First-principles data

| compound | space group | system | method | remark | result |
|---|---|---|---|---|---|
| UNi2P2 (100) | No. 139 | 3.7 Å slab | PBEsol+SOC | - | D(E) averaged from about 0.2 eV below to about 0.2 eV above EF 1.731 states/eV per atom; maximum local spin moment 1.879 μ_B; maximum magnitude of the site-projected orbital moment 2.145 μ_B |
| Ta2MoVS8 | No. 25 | neutral vacancy on the S sublattice (next to 1 Mo and 2 Ta), calculated in a cell of 24 atoms | PBEsol+DMFT | - | largest screened d-shell local moment in the paramagnetic phase 0.861 μ_B; largest instantaneous d-shell moment m_inst 1.937 μ_B |
| ordered CdSe0.625Te0.375 | No. 6 | neutral vacancy on the Cd sublattice (site 4 of 8), vs. pure elements, 32 atoms/cell | vdW-DF3-opt2 | doubtful: it includes the strain energy of another functional's geometry | formation enthalpy 2.58 eV |
| karelianite (vanadium sesquioxide) | - | (10-11) face, 7.9 Å slab | TM | - | net spin moment 0.59 μB/atom |
| Cd3ZnS3Te | P3m1 | Au substituting for Zn, 1 in 4 | rev-vdW-DF2 | doubtful | cell spin magnetic moment 0.244 μ_B; maximum local spin moment 0.037 μ_B |
| VNi5 | C2/m | - | GGA-PBEsol | - | volume 10.6 Å³/atom |
| GaAl3N2P2 (010) | No. 8 | 3.5 Å slab | HSE | - | calculated direct band gap 3.505 eV |
| Ti2NbVPt12 | No. 139 | - | GGA-PBEsol | - | volume 14.9 Å³/atom |
| FeB-type hafnium monosilicide (001) | - | 5.2 Å slab | GGA-PBEsol | - | vacuum work function 4.20 eV |
| TiMo2 (110) | No. 139 | 8.8 Å slab | HSE | - | vacuum work function 4.57 eV |
| Ti6In2O (10-10) | No. 164 | 20.3 Å slab | r²SCAN | - | surface formation energy 1.75 J/m² |
| Ni2AuGa | - | (100)-oriented film, thickness ≈ 9 Å, indices referred to the ordered cell, Pt substituted for the outermost Ni | HSE | - | calculated bandgap 0.00 eV |
| Sr4Ga2SiGeN2 | No. 6 | - | HSEsol | - | calculated bandgap 0.49 eV |
| Ba2CdAsBi | Cmc21 | (110) surface, 4.6 Å film | HISS | - | E_vac − E_VBM 3.16 eV |
| Ac2S2Te | P-3m1 | (11-20) surface, 9.7 Å film | TASK | - | E_vac − E_VBM 4.39 eV |
| ZrTa2C3 | I4/mmm | (001) surface, 13.5 Å film | GGA-PBEsol | - | D(E) averaged from about 0.2 eV below to about 0.2 eV above EF 0.343 states/eV per atom |
| Ga4PAs2Sb | Amm2 | neutral As-on-P antisite, 32-atom cell | r²SCAN | - | mean outward relaxation of the nearest neighbours around the defect 0.062 Å; greatest distance moved by any host atom 0.065 Å |
| Co4PtNi (11-20) | No. 191 | 6.0 Å slab | HSE | doubtful: the cells may be in different spin or electronic states, so their differences needn't come from the stated change | vacuum work function 4.68 eV |
| Sn2Cd2PbSeTe4 | No. 65 | - | LDA | - | D(E) averaged from about 0.4 eV below to about 0.4 eV above EF 0.197 states/eV per atom |
| La5InTe4 | No. 87 | neutral vacancy on the Te sublattice, vs. pure elements, 30 atoms/cell | r²SCAN | - | formation enthalpy 4.60 eV |
| RbLiH2Br2Cl2 | C2 | - | revM06 | - | volume 25.3 Å³/atom |
| La2Rh2Pd | No. 71 | - | GGA-PBEsol | - | lowest q = 0 optical phonon frequency ν_opt (minus sign if imaginary) 60.64 1/cm |
| CrRhPt14 | No. 123 | - | r²SCAN | doubtful | D(E) averaged from about 0.4 eV below to about 0.4 eV above EF 1.246 states/eV per atom; spin polarisation in the vicinity of the Fermi level 17.40 %; maximum local spin moment 3.097 μ_B |
| NaSrLaF6 | No. 143 | O dopant on a F site (next to 8 F, 1 La, 1 Na and 2 Sr), 16.7% O-doped | r²SCAN | - | cell spin magnetic moment 1 μ_B; maximum local spin moment 0.909 μ_B |